Calculated properties

Hf₅Ge₂Si₃O₂₀ in I4̄ by r2SCAN meta-GGA -> bulk modulus B0 230 GPa
Hf₂TaSi₂ in P4/mbm by r2SCAN meta-GGA -> bulk modulus B0 176 GPa